First-principles data

crystal  system  functional  remark  I_IR per cell (E ⊥ surface) [km/mol]
Ir(111), with a quarter layer of O in fcc hollows (2×2)  band of the symmetric Ir-O stretch of OH bonded to two Ir (one mode per cell) at the reacting site after the step Ru(EtCp)2 → C14H17Ru* + H* (Ru(EtCp)2 dissociates at a C-H bond of an ethyl's CH3), 1.0 nm² cell  DFT-PBEsol  not checked against measurements; the product may have lower forms  0.0
OH-terminated amorphous InGaZnO4 (6.9 OH nm⁻²)  band of the scissor of SiH2 bonded to two O (one mode per cell) at the reacting site after the step O-H* + O-SiH3* → (O)2SiH2* + H2 (earlier: SiH3(NiPr2) binds at O-H and loses NiPr2 as HNiPr2), 1.2 nm² surface cell  r²SCAN+rVV10  not checked against measurements; one small patch, and a learned potential made the glass; the product may have lower forms  50
OH-terminated amorphous SiO2 (4.1 OH nm⁻²)  band of the bend of OH bonded to Si (the highest in wavenumber of 3 such; one mode per cell) at the reacting site before the step O-H* + SiMe2(NMe2)2 → O-SiMe(NMe2)2* + CH4, 1.5 nm² surface cell  DFT-PBEsol  not checked against measurements; one small patch, and a learned potential made the glass  21
a-Si3N4 surface (4.3 NH2 nm⁻², 4.3 NH nm⁻²)  band of the antisymmetric N-C stretch of CH3 bonded to N (mixed with the rock of CH3 bonded to N; the lower in wavenumber of 2 such; one mode per cell) at the reacting site after the step N-H* + Hf(NMe2)4 → N-Hf(NMe2)3* + HNMe2, 1.2 nm² surface cell  DFT-PBEsol  not checked against measurements; one small patch, and a learned potential made the glass; the product may have lower forms  3.2
mixed adlayer of H2S, SH and H on sphalerite-structure ZnS(110), formed by adsorbing one molecule per top-layer Zn and dissociating a third of the molecules  band of the S-H stretch of weakly hydrogen-bonded SH2 bonded to Zn (the 2nd highest in wavenumber of 3 such; one mode per cell) at the reacting site before the step S-H* + SiMe3(NMe2) → S-SiMe3* + HNMe2, 1.2 nm² surface cell  rev-vdW-DF2  not checked against measurements  24
clean Ru(0001) surface  band of the wag of CH2 bonded to C and three Ru (2 modes per cell) at the reacting site after the step ZnEt* → Zn* + Et* (earlier: ZnEt2 dissociates at its bond to Et), 1.0 nm² surface cell  r²SCAN+rVV10  not checked against measurements; the product may have lower forms  1.1
Si(100)-(2×1), with one OH and one H on each dimer, and every OH on the same side of the row  band of the antisymmetric Mo-O stretch of O bonded to Mo (one mode per cell) at the reacting site before the step O-H* + O-MoO2Cl* → (O)2MoO2* + HCl (earlier: MoO2Cl2 binds at O-H and loses Cl as HCl), 1.2 nm² cell  DFT-PBEsol  not checked against measurements; another conformer than in r2SCAN+rVV10  21
clean W(110) surface  band of the C-C stretch of CH3 bonded to C (mixed with the C-C stretch of C bonded to three C and Ru; the lower in wavenumber of 2 such; one mode per cell) at the reacting site after the step Ru(dmbd)(CO)3 → Ru(dmbd)(CO)2* + CO* (dmbd = 2,3-dimethylbutadiene), 1.1 nm² surface cell  DFT-PBEsol  not checked against measurements; the product may have lower forms  1.0